Calculated properties

K9Sm3Si12O32F2 (space group P-1) / r2SCAN meta-GGA / bulk modulus B 56 GPa
Ga3RhLa3Ge2 (space group P-62m, #189) / r2SCAN meta-GGA / bulk modulus B 73 GPa
Ni2La8C (space group C2/m, #12) / r2SCAN meta-GGA / bulk modulus B 22 GPa
MgY8S4 (space group I4/m, #87) / r2SCAN+rVV10 / bulk modulus B 64 GPa
SrP3 (space group C2/m, #12) / r2SCAN meta-GGA / bulk modulus B 51 GPa
CaSr12Ba5 (space group Cmmm, #65) / r2SCAN meta-GGA / bulk modulus B 11 GPa
InY (space group Cmcm, #63) / r2SCAN meta-GGA / bulk modulus B 61 GPa
Sc5Ge2Sb2 (space group Cmce, #64) / r2SCAN meta-GGA / bulk modulus B 77 GPa